{"compound": "RuTi", "space_group": "Pm-3m", "system": "Ta incorporated on the Ti sublattice, chemical-potential range limited by precipitation of the pure elements or by vacancies forming spontaneously, without other compounds as competing phases", "method": "PBEsol on r2SCAN geometries", "remark": "not checked against measurements", "solution energy (Ru-rich, Ta from bulk Ta) [eV]": -0.87, "solution energy (Ti-rich, Ta from bulk Ta) [eV]": 0.64}
{"compound": "molybdenum monocarbide", "space_group": "P-6m2", "system": "Na incorporated on the Mo sublattice", "method": "RPBE on r2SCAN geometries", "remark": "not checked against measurements", "solution energy (against bulk Na and bulk Mo) [eV]": 5.78}
{"compound": "titanium disilicide", "space_group": "Cmcm", "system": "vanadium incorporated on the Ti sublattice", "method": "RPBE on r2SCAN geometries", "remark": "not checked against measurements", "solution energy (against bulk V and bulk Ti) [eV]": 0.85}
{"compound": "tantalum nitride", "space_group": "P-62m", "system": "Au incorporated on the N sublattice, chemical-potential range limited by precipitation of the pure elements or by vacancies forming spontaneously, without other compounds as competing phases", "method": "r²SCAN", "remark": "not checked against measurements; may not be converged with the cell's size", "solution energy (Ta-rich, Au from bulk Au) [eV]": 7.12, "solution energy (N-rich, Au from bulk Au) [eV]": 9.82}
{"compound": "added Mg atom in a-CaMgSi2O6", "system": "q = +2 e, Fermi level in mid-gap, arithmetic mean over the global-minimum sites of the cells", "method": "PBEsol on r2SCAN geometries", "remark": "not checked against measurements; a learned potential made the glass", "solution energy (against bulk Mg) [eV]": -2.43, "solution energy (against a free Mg atom) [eV]": -4.14}
{"compound": "TaSi2", "space_group": "P6222", "system": "S trapped at a vacancy of Si, S next to 5 Ta and 7 Si, including the vacancy's formation, S taken from S2 gas, removed Si referred to the pure element", "method": "PBEsol on rescaled r2SCAN geometries", "remark": "not checked against measurements", "solution energy (without zero-point energy) [eV]": 0.08, "solution energy (with zero-point energy from r2SCAN) [eV]": 0.11}
{"compound": "added W atom in a-Si2N2O", "system": "charge state 0, ground-state site in each structural model, averaged over models", "method": "r2SCAN+rVV10 on r2SCAN geometries", "remark": "not checked against measurements; a learned potential made the glass; the guest binds to a flaw of the glass in some cells", "solution energy (against bulk W) [eV]": 3.51, "solution energy (against a free W atom) [eV]": -4.84}
{"compound": "added Ir atom in a-Hf2Si2O5N2", "system": "q = +1 e, Fermi level in mid-gap, arithmetic mean over the global-minimum sites of the cells", "method": "r2SCAN+rVV10 on r2SCAN geometries", "remark": "not checked against measurements; a learned potential made the glass", "solution energy (against bulk Ir) [eV]": 2.85, "solution energy (against a free Ir atom) [eV]": -4.73}